| compound | symmetry | case | theory | remark | result |
|---|---|---|---|---|---|
| Al₇BN₈ | Cm | P interstitial, an ordered alloy | HSE06 | - | shortest P–N bond length, q = +3 1.67 Å; shortest P–N bond length, q = +1 1.76 Å; shortest P–B bond length, q = 0 1.82 Å; shortest P–B bond length, q = -1 1.84 Å; shortest P–B bond length, q = -3 1.94 Å |
| sinoite (Si₂ON₂) | - | P substituting for O | DD-RSH-CAM | - | shortest P–N bond length, q = +3 1.90 Å; P dopant offset from the lattice site at q = +3 2.04 Å; shortest P–N bond length, q = +2 1.90 Å; P dopant offset from the lattice site at q = +2 1.37 Å; shortest P–Si bond length, q = +1 2.10 Å; P dopant offset from the lattice site at q = +1 1.12 Å |
| Ta₃N₅ | Cmcm | P substituting for Ta, on the 8f site with 6 N neighbours at a mean 2.09 Å | r2SCAN | this charge state isn't settled | shortest P–N bond length, q = +4 1.61 Å; P dopant offset from the lattice site at q = +4 0.73 Å; shortest P–N bond length, q = +3 1.61 Å; P dopant offset from the lattice site at q = +3 0.61 Å; shortest P–N bond length, q = 0 1.65 Å; P dopant offset from the lattice site at q = 0 0.28 Å |
| InN | - | P interstitial | DD-RSH-CAM | the guest may have taken a host atom's site | shortest P–N bond length, q = +5 1.68 Å |
| BN | F4̄3m | P interstitial | DD-RSH-CAM | - | shortest P–N bond length, q = -1 1.52 Å |
| ScAl7N8 | Cm | P on Al's site, an ordered alloy, on the 2a site with 4 N neighbours at a mean 1.91 Å | HSE06 | - | shortest P–N bond length, q = +2 1.67 Å; P dopant offset from the lattice site at q = +2 0.02 Å; shortest P–N bond length, q = 0 1.72 Å; P dopant offset from the lattice site at q = 0 0.16 Å; shortest P–N bond length, q = -1 1.70 Å; P dopant offset from the lattice site at q = -1 0.59 Å |
| YAl₃N₄ | Cm | P substituting for Y, an ordered alloy | HSE06 | - | shortest P–N bond length, q = +2 1.66 Å; P dopant offset from the lattice site at q = +2 0.04 Å; shortest P–N bond length, q = 0 1.67 Å; P dopant offset from the lattice site at q = 0 1.02 Å |